{"compound": "niobium(110) on a magnesium(0001) substrate", "method": "r²SCAN+rVV10", "ideal work of separation (W_sep) [J m-2]": 2.60, "shortest interfacial contact distance [Å]": 2.96, "contact potential difference Φ(Nb) − Φ(Mg) [eV]": 0.761}